Computed values

## alpha-quartz SiO2 in P3221, C on Si's site next to Zr on Si's site, charge +1, spin 1/2, about C1 symmetry, nucleus: Si with 4 O at 1.60 to 1.68 Å, 1.68 Å from the atom with the most spin
HSE06 results
remark: the isotropic part lacks core polarization
²⁹Si A-tensor principal component of least magnitude: 36.3 MHz
²⁹Si hyperfine parameter A2 (principal values ordered by magnitude): 38.8 MHz
largest-magnitude principal value of the ²⁹Si hyperfine tensor: 39.4 MHz

## hafnon (HfSiO4), ruthenium hopping between interstitial positions, path: the lowest for long-range travel along one line, charge +2
r2SCAN results
remark: a change of spin could lower the barrier; the supercell may bias an open shell's anisotropy; a doubtful electronic state; not checked against measurements
strain derivative of the migration barrier for biaxial strain in the (001) plane (tensile positive): -258 meV/%
strain derivative of the migration barrier for uniaxial stress along [100] (tensile strain positive): -122 meV/%

## NiSi2 in Fm-3m, no. 225, yttrium substituting for nickel
PBEsol on r2SCAN geometries results
remark: not checked against measurements
Y impurity formation energy, referenced to bulk Y and bulk Ni: 4.47 eV

## clean (1-102) facet of α-phase Al2O3, ordered monolayer of the carboxylic acid C7H6O2 (R-COOH → RCOO* + H*, R = phenyl, H* on a surface anion), molecular coverage 2.74 nm⁻², 2 per periodic cell
BEEF-vdW on rev-vdW-DF2 geometries results
remark: not checked against measurements
per-molecule reaction energy ΔEr (from the uncoated surface and gaseous reactant, ΔEr < 0 favorable): -2.78 eV

## [TiO(C5H7O2)2(H2O)] in water, distorted octahedral, singlet, ligand bound by 4 carbonyl O; ligand, in any protonation state: acetylacetonate
ωB97M-V/SMD//B3LYP-D4 with no outer waters results
ε_HOMO: -9.026 eV
LUMO level (possibly a diffuse orbital): 0.088 eV
ΔG_solv (implicit solvent): -98.1 kJ mol⁻¹
net dipole moment: 11.20 D

## HfO2 (amorphous), reaction Hf-O + H2S → Hf-SH + H-O of one molecule with one Hf-O bond, breaking one 2.12 Å bond, chosen for its low saddle-point energy, between an attacked Hf with 7 O ligands and a leaving O linking 3 Hf at 103° and 141° to the bond
r2SCAN+rVV10 results
remark: this method missed its lab check on reaction energies; a learned potential made the glass; other bonds change too; the search is unsure in glasses with a metal; the attacked bond doesn't fully break
net reaction energy E_rxn (reference: molecule in vacuum and empty glass matrix, negative values favorable): 0.60 eV

## cubic Y2O3 in Ia-3, no. 206, silicon substituting for yttrium complexed with germanium substituting for yttrium, charge +2, C1 symmetry, local vibrational mode: the 3rd highest of 4 found about its light atoms
RPBE at r2SCAN's lattice results
remark: its lab check passed, but had no case like this
harmonic frequency ω: 738 1/cm

## NH3-aided attack of water that breaks the Ge–Ge bond of the Ge cluster model Ge(GeH3)3-GeH3 in the aqueous phase, reactants plus 3 explicit H2O, etchant conc. 1 M, direct non-adduct route
ωB97M-V/C-PCM//B3LYP-D4 results
remark: this method missed its lab check; ωB97M-V's barriers for Ge and SiGe are far above those from measured etch rates
Gibbs energy of activation at 25 °C taken as the largest increase from the reactants or any preceding minimum: 156.4 kJ mol⁻¹
base-10 logarithm of the per-bond Eyring rate in s⁻¹ at 25 °C and an etchant concentration of 1 mol L⁻¹: -14.6

## H abstraction, Mo((CH3)3CN)2(N(CH3)2)2(ads) → Mo(CH3C(CH2)(CH3)N)((CH3)3CN)(N(CH3)2)2(ads) + H(ads), on Mo(321) with 7.8 O atoms/nm² preadsorbed, in-plane cell area 1.67 nm²
optB88-vdW//rev-vdW-DF2 results
remark: the same calculation in rev-vdW-DF2 missed its lab check on clean surfaces' barriers; the layer rearranges into a higher form than its reference, and a lower one may exist; it may split as it lands
forward barrier Ea,fwd, referenced to the adsorbed reactant: 0.86 eV

## hexagonal La2O3(0001) hydroxylated to 10.0 OH groups per nm², band of the O-H stretch of weakly hydrogen-bonded OH bonded to three La (2 modes per cell) at the reacting site after the step O-H* + MoO2Cl2 → O-MoO2Cl* + HCl, in-plane cell area of 1.2 nm²
r2SCAN+rVV10 results
remark: such values missed their lab check in r2SCAN+rVV10; one of several forms of this termination; the product may have lower forms
intensity-weighted average harmonic wavenumber: 3760 1/cm
harmonic frequency with H replaced by D: 2738 1/cm

## intermediate in the aqueous cleavage of the Y-O bond of Y(OH)2(H2O)-OY(OH)2(H2O) (a cluster model of Y2O3) by H2O2 (keeping its O-O bond), 3 further explicit waters, etchant at 1 mol/L, a path on which the metal first binds the new group; at this point: with the bond whole and a new group other than water on the metal
ωB97M-V/SMD//B3LYP-D4 results
Y-O WBO (bond to leaving group): 0.47
net atomic charge of the yttrium centre from intrinsic atomic orbitals: 1.38 e
IAO atomic charge on the departing O atom: -0.83 e

## monoclinic P21/c Hf0.5Zr0.5O2 with 6.25% cation-site K doping and 4.69% of O sites vacant for charge compensation, fully relaxed Hf15Zr15K2O61 supercell, one special quasi-random structure
LDA results
mean static dielectric constant at fixed strain: 17.8
smallest principal static relative permittivity, strain-clamped: 15.1
intermediate principal static dielectric constant at constant strain: 18.9
largest principal static εr at constant strain: 19.3

## the aqueous cleavage of the Hf-N bond of Hf(NH2)3-NHHf(NH2)3 (a cluster model of a nitrogen-rich nitride of Hf) by HF2⁻, 3 further explicit waters, etchant at 1 mol/L, a path on which the metal first binds the new group
ωB97M-V/SMD//B3LYP-D4 results
remark: this method missed its lab check; includes the metal's uptake of water; the metal may hold too few waters; forms with a further bridge, which can be much lower, were left out
relative electronic energy of the H-transfer transition state TS4 (separated reactants as zero): -524.0 kJ mol⁻¹
electronic energy of the fourth intermediate relative to the separated reactants (with the bond whole and a new group other than water on the metal): -551.3 kJ/mol
ΔE_elec of TS5 (Hf-N bond rupture) relative to infinitely separated reactants: -516.1 kJ mol⁻¹

## GaMe3 adsorbed on fluorinated anatase TiO2(001), with 4.7 terminal F per nm², molecular adsorbate, areal density 0.78 nm⁻²
r2SCAN+rVV10 results
remark: the real surface's reconstruction is left out
shortest C-Ti bond length between adsorbate and surface: 2.35 Å
shortest Ga-O bond length between adsorbate and surface: 2.05 Å
largest adsorption-induced change in Ga-C bond length: 0.116 Å

## a free-standing (001) film of 6 cation layers cut from monoclinic (P21/c) ZrO2, 2×1 cell, bare, doped with 1 La for Zr and 1 F for O per 54 Å² cell, dopants in the outermost cation layer
one-shot HSE06 on r2SCAN+rVV10 orbitals and geometries results
remark: the same calculation in r2SCAN+rVV10 missed its lab check
segregation energy relative to the film center (negative if favorable): -1.856 eV per La

## an O vacancy near the interface of SiO2 on relaxed Si0.25Ge0.75(001), 4.0 Å into the amorphous SiO2 from interface 1, at a site bonded to 2 Si
r2SCAN results
remark: one site in one model; not converged with the cell's size; the same calculation in HSE06 missed its lab check
effective electron correlation energy, U_eff, of the defect in charge state +1: -1.87 eV